DFT results

compound; system; method; remark; result
unsupported (111) nanosheet comprising 5 cationic layers of orthorhombic Pbcn-ZrO2; (a, b, c) = (5.0, 5.6, 5.2) Å for indexing, 2:1 F-for-O exchange on both faces, 2 O replaced per face per 48 Å² cell; r2SCAN+rVV10; "the same calculation in HSE06 missed its lab check; the Pbcn crystal isn't quite a minimum; the k-mesh can miss a band edge"; E_vac − E_VBM(bulk) averaged over both surfaces 8.98 eV
free-standing (010) slab of monoclinic (P21/c) HfO2 with 6 cation layers; biaxially strained by -1.5%, no adsorbates; r2SCAN+rVV10; "the same calculation in HSE06 missed its lab check; the k-mesh can miss a band edge"; E_vac − E_VBM(bulk) averaged over both surfaces 8.44 eV
free-standing (001) slab of monoclinic (P21/c) Hf0.5Zr0.5O2 with 6 cation layers; alternating Hf/Zr layers, coverage of 1 H2O per 27 Å² surface cell on each side; HSE06 on r2SCAN+rVV10 geometries; "this method missed its lab check; sensitive to the arrangement of H; the k-mesh can miss a band edge"; "ionisation energy I from bulk Ev at the face with higher E_vac 7.86 eV; bulk-based ionization potential (IP) of the surface with lower E_vac 7.76 eV"